Compound; Space group; Case; Theory; Remark; Defect formation energy [eV]
lithium aluminum diselenide; No. 122; neutral Se vacancy, 32-atom host supercell, chemical potentials taken from the elemental phases; PBEsol+D3(BJ); doubtful: it includes the strain energy of another functional's geometry; 3.51
Au4 Ga3 La2 Si1; No. 115; neutral antisite La on the Ga sublattice (4-fold site), 30-atom host supercell, chemical potentials taken from the elemental phases; PBEsol; -; 1.17
ordered SnPtS3.5Te0.5; No. 8; neutral antisite Sn on the Pt sublattice, 24-atom host supercell, chemical potentials taken from the elemental phases; vdW-DF-C09; doubtful: it includes the strain energy of another functional's geometry; -0.11
Ge5S2Se2Te; Cm; neutral Te-on-Se antisite (site 2 of 2), 30-atom cell, from the pure elements; SCAN+rVV10; doubtful: it includes the strain energy of another functional's geometry; 0.51